Computed values

crystal; space group; case; method; remark; maximum site-projected spin moment [Bohr magnetons]
MnSnSe3; R3, rhombohedral; -; HSE06; -; 4.386
ReW3Se4Te4; P3m1; -; rVV10; doubtful: the result may have an error that comes from the set-up or the analysis; 0.463
Zn3CoBr8; -; sheet; PBEsol; -; 2.411
CsInMn2F10; Pmma, orthorhombic; -; PBE+U; -; 3.970
PbMnI4; R-3m, rhombohedral; under biaxial strain of +0.5% in the (0001) plane; LDA+U; -; 4.553
Lu6Fe2In; Immm, orthorhombic; -; PBE; -; 1.350
Li2HgFeF7; Imma, orthorhombic; -; r2SCAN; -; 4.290
WTi3O8; C222, orthorhombic; +3% biaxial (010) strain at constant perpendicular cell length; PW91; -; 0.389